The (100) facet of barium uranium copper oxide Ba2UCuO6 (No. 87) (5.7 Å thick) was studied in PBEsol, where its ionization potential (IP) equals 4.4 eV. Within r2SCAN, the TlHClBr (010) surface (No. 8) (10.0 Å thick) is found to have an ionization potential (IP) of 6.4 eV. Within HISS, the (100) facet of rubidium lithium bromide RbLiBr2 (No. 71) (6.4 Å thick) is found to have an ionization potential (IP) of 6.9 eV. Y at the Sc position in a sheet of Sc2Se3 (scandium sesquiselenide) (1 out of 14) was studied in TASK, where its ionization potential (IP) equals 6.9 eV. The (11-20) facet of beryllium mercury zinc sulfide BeHgZn2S4 (No. 160) (3.8 Å thick) was studied in HSE06, where its ionization potential (IP) equals 6.9 eV. A sheet of NiS2 (P21/c) (4 layers) was studied in rVV10, where its ionization potential (IP) equals 5.0 eV. Within rVV10, a two-dimensional (2D) nanosheet of strontium thorium bromide SrThBr6 (No. 51) (1 layer thick) is found to have an ionization potential (IP) of 6.7 eV. Within PBEsol, the (11-20) facet of francium ruthenium fluoride FrRuF6 (No. 166) (12.2 Å thick) is found to have an ionization potential (IP) of 7.4 eV. Within LDA, the β-SrHN (010) surface (9.7 Å thick) is found to have an ionization potential (IP) of 2.5 eV. the corundum-type diindium trisulfide (11-20) surface (9.9 Å thick) was studied in PBEsol+D3(BJ), where its ionization potential (IP) equals 6.1 eV. The (110) facet of cesium potassium iridium hydride Cs2KIrH6 (No. 225) (6.2 Å thick) was studied in MGGAC, where its ionization potential (IP) equals 3.2 eV. Within r2SCAN, the (100) surface of NaMg2InSe4 (I-42m) (9.4 Å film) is found to have an ionization potential (IP) of 5.6 eV. The (010) surface of AgNi2GaF8 (Cmmm) (10.1 Å film) was studied in PBEsol, where its ionization potential (IP) equals 6.1 eV. Within PBEsol, the (100) surface of Be2Nd2SiO7 (P-421m) (3.7 Å film) is found to have an ionization potential (IP) of 4.0 eV. Within r2SCAN, the (010) surface of Cd2Hg3S3Se2 (Imm2) (6.3 Å film) is found to have an ionization potential (IP) of 5.6 eV. the BiMnS2Br (100) surface (No. 12) (6.2 Å thick) was studied in r2SCAN+rVV10 (remark: not the ground state), where its ionization potential (IP) equals 4.4 eV. The (010) facet of barium scandium gold telluride BaScAuTe3 (No. 11) (13.0 Å thick) was studied in mBEEF, where its ionization potential (IP) equals 4.9 eV. Within HSE06, a two-dimensional (2D) nanosheet of CdAg2P2S6 is found to have an ionization potential (IP) of 6.8 eV. The (001) surface of LaVO4 (I41/a) (8.9 Å film) was studied in r2SCAN, where its ionization potential (IP) equals 7.1 eV. Within LDA, the (0001) facet of cesium molybdenum sulfide CsMo3S3 (No. 176) (8.8 Å thick) is found to have an ionization potential (IP) of 4.1 eV. the YNaSSe (11-20) surface (No. 160) (8.0 Å thick) was studied in r2SCAN, where its ionization potential (IP) equals 5.2 eV. Within r2SCAN, the (100) surface of Sr2Ca2SbBiO (I4mm) (9.5 Å film) is found to have an ionization potential (IP) of 2.7 eV. The (11-20) facet of strontium calcium copper phosphide SrCaCu2P2 (No. 164) (4.0 Å thick) was studied in PBEsol, where its ionization potential (IP) equals 3.5 eV. A two-dimensional (2D) nanosheet of indium aluminum selenide InAlSe3 was studied in LDA (remark: doubtful), where its ionization potential (IP) equals 6.4 eV.